At the r2SCAN level, a complex of a substitutional Ca impurity at the Hf site and a substitutional Si impurity at the Hf site in m-HfO<sub>2</sub> (charge -2) shows an atoms-in-molecules (AIM) charge of one oxygen atom 4.2 Å from the defect's center of -1.31 e and an atoms-in-molecules (AIM) charge of one hafnium atom 4.5 Å from the defect's center of 2.64 e.
According to ωB97M-V//ωB97X-D3(BJ), the gas-phase reaction MoCp2 + Si(OH)2(OSiH3)2 → MoH(OSi(OH)(OSiH3)2)Cp2 (second reactant: a molecular model of a geminal silanol; surface modeled: silica) (remark: not checked against measurements) has an enthalpy change of the reaction at 298 K of -119.3 kJ/mol, a reaction Gibbs free energy (T = 100 °C, p = 1 bar) of -33.4 kJ/mol, a reaction Gibbs free energy (T = 200 °C, p = 1 bar) of -10.6 kJ/mol, a reaction Gibbs free energy (T = 300 °C, p = 1 bar) of 12.1 kJ/mol and a reaction Gibbs free energy (T = 400 °C, p = 1 bar) of 34.6 kJ/mol.
At the rev-vdW-DF2 level, an ordered monolayer of the phosphonic acid C11H23O3P (R-PO(OH)2 → RPO3H* + ½ H2, R = undec-10-enyl) on clean Ni(111) single-crystal surface (4.81 molecules per nm², 1 per cell) (remark: this kind of calculation missed its lab check; such changes were mostly too negative) shows a work function shift relative to the uncoated surface of -0.93 eV.
At the r2SCAN level, Si on Ga's site near the interface of Si3N4 on the polar faces of Al0.25Ga0.75N (1.5 Å into the Al0.25Ga0.75N from interface 2, the N face, (000-1), of Al0.25Ga0.75N against Si3N4, at a site bonded to 4 N) (remark: one site in one model; shallow levels aren't counted) shows a lowest-energy charge state over the entire Al<sub>0.25</sub>Ga<sub>0.75</sub>N bandgap of 1 e.
According to PBEsol on r²SCAN geometries, an extra W atom in organosilicate glass (SiCOH) with CH<sub>2</sub> as a quarter of its bridges (charge +1, Fermi level at mid-gap, mean over cells' lowest sites) (remark: not checked against measurements; the glass is a bond-switching model) has a heat of solution relative to bulk W of 6.04 eV and a solution energy relative to an isolated W atom of -3.11 eV.
According to r²SCAN+rVV10, an MFM capacitor at V = 0 (film: Pca21 HfO<sub>2</sub> (111), both electrodes: Ru (0001)) (6 cation planes thick, hcp Ru strained to fit the film, abrupt single-domain model, polarization counted from cubic fluorite, with 1 O added for each outermost cation at its top interface, polarized away from the top interface, at the interface that the polarization points toward) (remark: not checked against measurements) has an interplanar distance from the film's interfacial cation layer to the nearest electrode plane of 2.84 angstrom, an electrode rumpling (first atomic layer) of 0.16 angstrom, an area-normalized Bader charge of the adjacent half-electrode of -0.53 e/nm², an average Bader charge of the film's outermost O atoms of -1.27 e and a height of the film's outermost O atom relative to its last cation plane of 0.81 angstrom.
According to r2SCAN, a substitutional S impurity at the N site in Ga1 N1 (charge +1, C3v symmetry, atom: the defect's S, with 4 Ga as neighbours) has an Einstein frequency along the stiffest axis (all other atoms fixed) of 382 cm^-1, a middle principal Einstein frequency of the atom with the rest of the lattice held fixed of 377 cm^-1 and an Einstein-oscillator wavenumber ν̃_E for one atom vibrating along its axis of smallest force constant in an otherwise rigid lattice of 376 cm^-1.
At the r2SCAN level, an O atom (bonded to 2 In and 1 Ga; 3.08 Å from the defect) at an O vacancy holding two H (charge 0; as two H on metals; the missing O was bonded to 2 In and 2 Ga; nearest metals Ga at 2.2 Å, Ga at 2.2 Å, In at 2.3 Å, In at 2.8 Å and In at 3.4 Å) in indium gallium oxide (amorphous, 1 In per 1 Ga) (remark: not checked against measurements; a learned potential made the glass; with the core hole its sign may differ) shows an initial-state O 1s binding energy relative to the average for oxygen in the defect-free film of 0.30 eV and a defect-induced initial-state shift in the O 1s binding energy of the same atom of 0.04 eV.
At the ωB97M-V//ωB97X-D3(BJ) level, the protonolysis reaction GeH<sub>3</sub>NH<sub>2</sub>(g) + NH<sub>3</sub>(g) → GeH<sub>2</sub>(NH<sub>2</sub>)<sub>2</sub>(g) + H<sub>2</sub>(g) (remark: this method missed its lab check on activation energies) shows an enthalpy barrier at 298 K with respect to the free reactants on the singlet potential energy surface of 177.4 kJ/mol.
According to r²SCAN+rVV10, the band of the Si-O stretch of OH bonded to Si (mixed with the bend of OH bonded to Si; motion of the slab's own bonds; the lower in wavenumber of 2 such; 2 modes per cell) at the reacting site before the step B-O-H* + HfCl4 → B-O-HfCl3* + HCl (earlier: BCl3 binds at O-H and loses Cl as HCl, then H2O replaces the grafted group's Cl with OH, releasing HCl (twice)) on hydroxylated α-cristobalite SiO<sub>2</sub>(101) (single silanols, 4.9 OH/nm²) (1.6 nm² cell) has a ⟨d⟩ of the stretching bonds of 1.626 angstrom, a Cartesian interatomic force constant along the bond of 27.1 eV/Å² and a portion of the band attributable to the stated motion of 46 %.
At the optB88-vdW//rev-vdW-DF2 level, Ru(C2H5)Cp(CO)2 adsorbed on Ru(10-15) precovered with 8.9 CO per nm² (1.69 nm² cell) (remark: the same calculation in rev-vdW-DF2 missed its lab check on clean surfaces) shows an adsorption energy, with more negative values meaning stronger binding of -2.08 eV.
According to rev-vdW-DF2//r²SCAN+rVV10, the reaction PH3(g) + Cl* → PH2* + HCl(g) (exchange with a surface group; the molecule's H atom bonds to the surface group's Cl atom, and the rest of the molecule stays on the surface) at a surface Al atom on otherwise clean AlSb(110) (a neighbouring Sb bears H, 1.61 nm² cell) (remark: not checked against measurements; no saddle was found) has an E<sub>a</sub> (relative to the adsorbed state) of 2.07 eV.
At the HSE06 level, a substitutional Si impurity at the Ga site in Al1 Ga3 P4 (P-43m, no. 215) (an ordered alloy) (remark: a less sure level; may be too deep; this method missed its lab check) shows a transition level ε(+1/0) measured from the VBM of 2.08 eV and a transition level ε(+1/0) measured down from the CBM of 0.21 eV.
At the HSE06 level, Pd on La's site in rhombohedral LaAlO3 (R-3c) (remark: less sure for a partly filled d or f shell; r2SCAN misplaces the host's 4f levels; the host's gap may be too narrow) shows a transition level ε(-2/-3) measured from the VBM of 4.03 eV and a transition level ε(-2/-3) measured down from the CBM of 1.45 eV.
According to r²SCAN+rVV10, monolayer AlInS<sub>2</sub>Se in the α-In<sub>2</sub>Se<sub>3</sub> structure (bottom to top: S-Al-Se-In-S) (the polar form is the one with its fourfold metal below, in a form with sixfold metals and the middle anion off-centre, on the polar form's lattice) (remark: not checked against measurements) has a relative energy with respect to the polar structure of 92.97 meV per 5-atom cell.
According to r²SCAN+rVV10, an MFM capacitor at V = 0 (film: Pca21 Hf<sub>0.5</sub>Zr<sub>0.5</sub>O<sub>2</sub> (001), both electrodes: W (110)) (8 cation planes thick, ordered alloy, bcc W strained to fit the film, abrupt single-domain model, polarization counted from cubic fluorite, polarized from bottom to top, with one added H atom between cation planes 3 and 4 from the bottom, one per 79 Å², neutral cell, planes counted from the interface that the polarization points away from) (remark: not checked against measurements) has a defect-induced band-edge shift in cation plane 7 (referenced to E<sub>F</sub>) of -0.12 eV and a defect-induced band-edge shift in cation plane 8 (referenced to E<sub>F</sub>) of 0.00 eV.
At the rev-vdW-DF2 level, an ordered monolayer of the amine C8H19N (R-NH2 → RNH2*, R = octyl) on clean Cu(110) single-crystal surface (4.46 molecules per nm², 2 per cell) (remark: not checked against measurements) shows a bare-surface work function Φ<sub>0</sub> of 4.72 eV.
At the r²SCAN+rVV10 level, the (010) surface of NiSi (indexed in Pnma with b as the shortest axis), initially clean, following adsorption of 10.6 sulfur atoms per nm² (1.13 nm² cell) (remark: a rebuilt layer, which a real surface needn't reach; from a provisional projection; the starting surface has a lower form) shows a bond-averaged ICOHP before surface treatment for the surviving backbonds to Ni and Si of a surface Si atom to which the treatment attaches 1 S of -2.53 eV and a ⟨ICOHP⟩ after modification (intact back bonds to Ni and Si, surface Si with 1 added S) of -2.28 eV.
According to rev-vdW-DF2, the band of the antisymmetric Mo-C stretch of C bonded to three Mo and O (mixed with the skeletal bend at C bonded to three Mo and O; one mode per cell) at the reacting site after the step W(CO)6 → W(CO)5* + CO* on uncovered (110) face of molybdenum (1.1 nm² cell) (remark: not checked against measurements; the product may have lower forms) has a per-cell infrared absorption intensity for light polarized normal to the surface of 0.1 km/mol.
According to B2GP-PLYP-D3(BJ)//ωB97X-D3(BJ), the gas-phase dissociative ionization e⁻ + MgCp(OtBu) → MgCp⁺ + OtBu + 2 e⁻ (remark: not checked against measurements) has a thermodynamic threshold (T = 0 K) of 10.79 eV.
According to rev-vdW-DF2, a parallel bilayer of GaSe-type AlS on PtS2 in AbC CaaC stacking (sites lettered from the bottom, anions in capitals, strained to a common lattice) (remark: not checked against measurements) has an energy relative to AbC AbbA stacking of 73.71 meV per unit cell, a vdW gap d<sub>vdW</sub> (atomic plane to atomic plane) of 3.675 angstrom and an electrostatic potential of the top vacuum region relative to the bottom one of 86.9 mV.
According to optB88-vdW//rev-vdW-DF2, the reaction Mo(N(CH3)2)4* + H* → Mo(N(CH3)2)3* + HN(CH3)2* on Si-terminated tetragonal MoSi2(112) (remark: this method puts whole depositions too far uphill) has a reaction energy for separately adsorbed reactants and products of -1.88 eV.
At the r²SCAN+rVV10 level, the etch step (*Si)2(*SiCl)SiCl + H(g) → (*Si)(*SiCl)SiHCl + *Si• (H• breaking the Si-Si back bond) on Si(100)(2×1)-Cl, one Cl atop each dimer atom (1.18 nm² cell) (remark: the saddle may be that of another motion) shows a zero-point correction to the activation barrier from the adsorbed state of 0.01 eV and a change in zero-point energy from the separated reactants to the transition state of 0.03 eV.
At the r²SCAN+rVV10//rev-vdW-DF2 level, CH<sub>3</sub>N(CH<sub>2</sub>)CH<sub>3</sub> adsorbed on the Al/Ru-terminated RuAl(110) surface (remark: the same calculation in rev-vdW-DF2 missed its lab check; the slab's lower magnetic state isn't used) shows an E<sub>f</sub> [CH<sub>4</sub>(g)/NH<sub>3</sub>(g)/H<sub>2</sub>(g) reference] of 2.11 eV.